According to r2SCAN, Sc2Ir2Zn in C2/c has a formation energy of -0.82 eV/atom.
At the r2SCAN level, BaPd2In2 in I4/mmm shows a formation energy of -0.67 eV/atom.
At the r2SCAN level, MnPd3Cu4 in I4/mmm shows a formation energy of -0.17 eV/atom.
According to r2SCAN, Sc12C5O in C2/m has a formation energy of -0.85 eV/atom.
At the r2SCAN+U level, CeCrZrO6 in P42nm shows a formation energy of -3.03 eV/atom.
According to r2SCAN, CaPt2ZnGa in I-4m2 has a formation energy of -0.84 eV/atom.
According to r2SCAN+U, Rb2MnV2O6Cl2 in Iba2 has a formation energy of -2.28 eV/atom.
According to r2SCAN+rVV10, C18H12N2O4 in C2/c has a formation energy of -0.02 eV/atom.